{"compound": "reduced-density amorphous InGaZnO4 (ρ = 4.75 g cm⁻³)", "system": "In atom (with a share of the trapped electrons; neighbours O at 2.13, 2.20, 2.25 and 2.26 Å; nearest metal Zn at 2.61 Å; 2.6 Å from the defect) at interstitial H (charge -1; as a hydroxyl; nearest metals Zn at 2.3 Å, Ga at 2.3 Å, In at 2.6 Å, In at 2.8 Å and In at 2.8 Å)", "method": "r2SCAN", "remark": "not checked against measurements; a learned potential made the glass; it may ionize in a larger cell; metals trap two of the electrons, and in HSE06 such forms are almost never as stable as charge +1; includes a lasting rearrangement of the glass; without the cell's charged background, about 0.2 eV higher per unit of positive charge; with the core hole its sign may differ", "initial-state chemical shift of the In 1s binding energy from its mean in the defect-free film [eV]": -0.21, "initial-state indium 1s core-electron binding energy minus that of the same atom without the defect [eV]": -0.44}